Simulation summary

β-Si3N4(0001) surface terminated with 6.0 NH2 and 6.0 NH per nm², band of the scissor of NH2 bonded to Hf and Si (mixed with the scissor of NH2 bonded to Hf; 4 modes per cell) at the reacting site after the step N-HfCl3* + NH3 → N-HfCl2(NH2)* + HCl (earlier: HfCl4 binds at N-H and loses Cl as HCl), computational cell 1.5 nm² in area; GGA-PBEsol (remark: such values missed their lab check in r2SCAN+rVV10; the product may have lower forms); harmonic wavenumber (intensity-weighted mean): 1480 cm-1
ZnO, interstitial N atom (N_i), charge 0, Cs symmetry, local vibrational mode: the 3rd highest of 3, in a phonon gap; RPBE at r2SCAN's lattice (remark: its lab check passed, but had no case like this); harmonic wavenumber: 330 cm-1
Si(100)-(2×1) with 0.5 ML OH and 0.5 ML H (one of each on every dimer, OH all on one side of the row), gain peak (mostly the antisymmetric deformation of CH3 bonded to N) in the infrared difference spectrum (after less before, reacting groups only, field normal to the surface, 20 cm-1 line width) of the step O-H* + Hf(NEtMe)4 → O-Hf(NEtMe)3* + HNEtMe, computational cell 1.2 nm² in area; r2SCAN+rVV10 (remark: the product may have lower forms); harmonic wavenumber: 1498 cm-1
hydroxyl-covered (0001) face of alpha-Al2O3 with 15.3 bridged OH groups/nm², band of the O-H stretch of hydrogen-bonded OH bonded to two Al (the 3rd highest in wavenumber of 4 such; one mode per cell) at the reacting site before the step O-H* + O-MoF5* → (O)2MoF4* + HF (earlier: MoF6 binds at O-H and loses F as HF), computational cell 1.4 nm² in area; rev-vdW-DF2 (remark: such values missed their lab check in r2SCAN+rVV10); harmonic wavenumber: 3506 cm-1
bare AlN(10-10), band of the symmetric C-H stretch of CH3 bonded to Si (2 modes per cell) at the reacting site after the step SiMe3(NMe2) → SiMe3* + NMe2*, 0.9 nm² cell; rev-vdW-DF2 (remark: the product may have lower forms); harmonic wavenumber (intensity-weighted mean): 2933 cm-1
α-cristobalite SiO2(101) with a single-silanol density of 4.9 nm⁻², band of the Si-C stretch of CH2 bonded to C and Si (mixed with the skeletal bend at Si bonded to C, two Cl and O; symmetric Si-O stretch of O bonded to two Si; one mode per cell) at the reacting site after the step O-H* + Si(nPr)Cl3 → O-Si(nPr)Cl2* + HCl, computational cell 1.6 nm² in area; GGA-PBEsol (remark: such values missed their lab check in r2SCAN+rVV10; the product may have lower forms); harmonic wavenumber: 762 cm-1
gaseous RuF2Cl, name: chlorodifluororuthenium; ωB97X-D3(BJ); harmonic wavenumber (mode 1 of 6 in ascending order): 135 cm-1; harmonic wavenumber (mode 2 of 6 in ascending order): 144 cm-1; harmonic wavenumber (mode 3 of 6 in ascending order): 200 cm-1; harmonic wavenumber (mode 4 of 6 in ascending order): 423 cm-1; harmonic wavenumber (mode 5 of 6 in ascending order): 662 cm-1; harmonic wavenumber (mode 6 of 6 in ascending order): 697 cm-1
Ge, substitutional N (N_Ge), at the measured lattice, charge +1, Td symmetry, local vibrational mode: the only one, 3-fold degenerate; r²SCAN; harmonic wavenumber: 387 cm-1; harmonic wavenumber (64-site cell, one k-point): 396 cm-1; harmonic wavenumber (¹⁵N in place of ¹⁴N at the defect's N): 375 cm-1